Computed values

Calculations on interstitial W in monoclinic HfO2 (P21/c) (charge -3, spin 1/2, about C1 symmetry, nucleus: W with 4 O at 2.09 to 2.23 Å and 6 Hf at 2.57 to 2.75 Å, part of the defect and with the most spin) with HSE06 hybrid DFT (remark: this charge is never the stable one) yield a net spin on the atom (in its Voronoi cell) of 0.454 electrons, a net s spin on the atom (in its PAW sphere) of 0.113 electrons, a net p spin on the atom (in its PAW sphere) of 0.008 electrons, a net d spin on the atom (in its PAW sphere) of 0.270 electrons and a net f spin on the atom (in its PAW sphere) of 0.001 electrons. Calculations on Ir on Si's site in α-quartz SiO2 (P3221) (charge +2, spin 1/2, about C2 symmetry, nucleus: Ir with 4 O at 1.77 to 1.80 Å, part of the defect and with the most spin) with HSE06 hybrid DFT yield a net spin on the atom (in its Voronoi cell) of 0.476 electrons, a net s spin on the atom (in its PAW sphere) of 0.016 electrons, a net d spin on the atom (in its PAW sphere) of 0.492 electrons and a net f spin on the atom (in its PAW sphere) of -0.001 electrons. Calculations on a carbon atom occupying an oxygen lattice site in sapphire (Al2O3) (charge 0, spin 1, about C2 symmetry, nucleus: Al with 5 O at 1.83 to 2.06 Å and 1 C at 2.09 Å, 2.09 Å from the atom with the most spin, mean of 2 alike) with HSE06 hybrid DFT yield a net spin on the atom (in its Voronoi cell) of 0.064 electrons, a net s spin on the atom (in its PAW sphere) of 0.009 electrons, a net p spin on the atom (in its PAW sphere) of 0.021 electrons and a net d spin on the atom (in its PAW sphere) of 0.014 electrons. With r²SCAN on HSE06 geometries, we obtain for rhenium at an interstitial site in Si (charge 0, spin 1/2, about D2 symmetry, nucleus: Si with 4 Si at 2.36 Å, 6.08 Å from the atom with the most spin, mean of 8 alike) (remark: sensitive to the k-mesh) a net spin on the atom (in its Voronoi cell) of 0.005 electrons. With DD-PBE0 on HSE06 geometries, we obtain for an antimony atom occupying a hafnium lattice site in HfZrO4 (Pc, No. 7) (polar orthorhombic phase, Hf and Zr in alternate (001) planes, charge -2, spin 1/2, about C1 symmetry, nucleus: Zr with 7 O at 2.08 to 2.29 Å, 3.33 Å from the atom with the most spin) (remark: this charge is never the stable one; a lower, rearranged state exists) a net spin on the atom (in its Voronoi cell) of 0.251 electrons. With DD-PBE0 on HSE06 geometries, we obtain for a defect pair of hydrogen at an interstitial site and a native oxygen interstitial in hexagonal La2O3 (P-3m1, No. 164) (charge 0, spin 1/2, about Cs symmetry, nucleus: La with 8 O at 2.34 to 3.02 Å, 2.39 Å from the atom with the most spin) (remark: this charge is never the stable one) a net spin on the atom (in its Voronoi cell) of -0.009 electrons. Calculations on a defect pair of a vacant carbon site and a vacant carbon site in zinc-blende SiC (3C polytype, charge +1, spin 1/2, about Cs symmetry, nucleus: C with 4 Si at 1.87 to 1.90 Å, 1.87 Å from the atom with the most spin, mean of 2 alike, the lower in isotropic coupling's size of 2 such) with r²SCAN on HSE06 geometries yield a net spin on the atom (in its Voronoi cell) of 0.020 electrons. Calculations on a vacant phosphorus site in InP (charge +2, spin 1/2, about C3v symmetry, nucleus: In with 3 P at 2.51 Å, 4.64 Å from the atom with the most spin) with DD-PBE0 on HSE06 geometries (remark: this charge is never the stable one) yield a net spin on the atom (in its Voronoi cell) of 0.138 electrons. With DD-PBE0 on HSE06 geometries, we obtain for N on Al's site in wurtzite AlN (P63mc) (charge -2, spin 1, about Cs symmetry, nucleus: Al with 4 N at 1.88 to 1.90 Å, 5.41 Å from the atom with the most spin, mean of 2 alike) a net spin on the atom (in its Voronoi cell) of 0.002 electrons. Calculations on a magnesium atom occupying a tin lattice site in tetragonal rutile SnO2 (charge +1, spin 3/2, about Cs symmetry, nucleus: Sn with 6 O at 2.01 to 2.16 Å, 2.16 Å from the atom with the most spin, mean of 2 alike) with PBEsol on HSE06 geometries (remark: a lower, rearranged state exists; the ground state is unsure; not a gapped ground state in this method) yield a net spin on the atom (in its Voronoi cell) of -0.006 electrons. With r²SCAN on HSE06 geometries, we obtain for hydrogen at an interstitial site in HfSiO4 (I4_1/amd, No. 141) (charge 0, spin 1/2, about C2 symmetry, nucleus: Hf with 8 O at 2.11 to 2.29 Å, 2.87 Å from the atom with the most spin, mean of 2 alike) (remark: this charge is never the stable one) a net spin on the atom (in its Voronoi cell) of -0.002 electrons. With DD-PBE0 on HSE06 geometries, we obtain for a defect pair of a tin atom occupying an indium lattice site and a zinc antisite on the gallium site in InGaZnO4 (P2/m, No. 10) (Ga and Zn ordered in rows, charge +1, spin 1/2, on the In site with 6 O at a mean 2.19 Å, about Cs symmetry, nucleus: Sn with 6 O at 2.07 to 2.11 Å, part of the defect, 5.81 Å from the atom with the most spin) a net spin on the atom (in its Voronoi cell) of 0.000 electrons. With HSE06 hybrid DFT, we obtain for a vacancy of Ge in diamond-cubic Ge (Fd-3m) (at the measured lattice, charge -2, spin 1, about C3v symmetry, nucleus: Ge with 4 Ge at 2.45 to 2.47 Å, 4.27 Å from the atom with the most spin, mean of 6 alike) (remark: the ground state is unsure; probably depends on the cell's size; sensitive to the k-mesh) a net spin on the atom (in its Voronoi cell) of 0.036 electrons, a net s spin on the atom (in its PAW sphere) of 0.002 electrons, a net p spin on the atom (in its PAW sphere) of 0.020 electrons and a net d spin on the atom (in its PAW sphere) of 0.001 electrons. Calculations on a defect pair of hydrogen at an interstitial site and hydrogen at an interstitial site in m-ZrO2 (charge -1, spin 1/2, about C1 symmetry, nucleus: Zr with 7 O at 2.06 to 2.28 Å, 3.32 Å from the atom with the most spin) with PBEsol on HSE06 geometries (remark: this charge is never the stable one) yield a net spin on the atom (in its Voronoi cell) of 0.044 electrons. Calculations on a defect pair of a phosphorus atom occupying a germanium lattice site and a vacant silicon site in zinc-blende SiGe (an ordered alloy, charge -2, spin 1/2, about Cs symmetry, nucleus: Ge with 4 Si at 2.41 to 2.44 Å, 4.19 Å from the atom with the most spin, mean of 2 alike) with PBEsol on HSE06 geometries yield a net spin on the atom (in its Voronoi cell) of 0.025 electrons. Calculations on a defect pair of a boron atom occupying a silicon lattice site and an oxygen atom occupying a nitrogen lattice site in β-Si3N4 (charge -1, spin 1/2, on the N site with 3 Si at a mean 1.74 Å, about C1 symmetry, nucleus: Si with 4 N at 1.72 to 1.76 Å, 3.1 Å from the atom with the most spin) with PBEsol on HSE06 geometries (remark: this charge is never the stable one) yield a net spin on the atom (in its Voronoi cell) of 0.028 electrons.